crystal	symmetry	case	method	donor ionisation energy E_C − E_D calculated with DD-RSH-CAM [eV]	DD-RSH-CAM acceptor ionisation energy of the defect, measured from the valence band edge [eV]	depth of the deepest CTL from the closest band edge (DD-RSH-CAM functional) [eV]	E_f(H_i⁺) at the VBM (DD-RSH-CAM, relative to H2 gas) [eV]
Be3B7N7Te3	#2	hydrogen interstitial (H(i))	the study of a defect in DD-RSH-CAM (with r2SCAN+rVV10's lattice and size correction)	1.96	1.10	1.10	1.12